Crystal; Space group; Case; Method; Result; experimental value
hexagonal CaIn2As2; P63/mmc; -; r2SCAN+rVV10; "G-modulus 35 GPa; Young's modulus 86 GPa"; -
tetragonal NaPt6Zn4In; I4/mmm; -; r2SCAN; G-modulus 62 GPa; -
B2 MnNi; -; -; r2SCAN; "G-modulus 70 GPa; Young's modulus 181 GPa"; -
tetragonal TaIr5BeP; P4/mmm; -; r2SCAN; "G-modulus 162.5 GPa; Young's modulus 418 GPa"; -
orthorhombic PrNi4Ge; Cmmm; -; PBE; "G-modulus 55.9 GPa; Young's modulus 148 GPa"; -
LaIr3Sn4; P4/mmm; no spin; r2SCAN; "G-modulus 30 GPa; Young's modulus 84 GPa"; -
hexagonal BaPd2Ag3; P6/mmm; -; r2SCAN; "G-modulus 33 GPa; Young's modulus 88 GPa"; -
trigonal CaCO3; P321; -; r2SCAN; "G-modulus 28 GPa; Young's modulus 75 GPa"; "CaCO3 (R-3c): Young's modulus 88.3 GPa (polycrystal, pressed powder compact, 8 um particles, extrapolated to zero porosity, beam bending); CaCO3 (calcite): shear modulus 32 GPa (298 K, average over crystal directions)"